Computed values

InWN<sub>3</sub> in P2<sub>1</sub>/m, No. 11
functional: PBEsol
bulk modulus B<sub>0</sub>: 93 GPa

Ca<sub>3</sub>S<sub>2</sub>Se in P-3m1, No. 164
functional: PBEsol
bulk modulus B<sub>0</sub>: 58 GPa

W<sub>2</sub>SiC in Imm2, No. 44
functional: PBEsol
bulk modulus B<sub>0</sub>: 243 GPa

TiSi4C5 in I-4
functional: PBEsol
bulk modulus B<sub>0</sub>: 208 GPa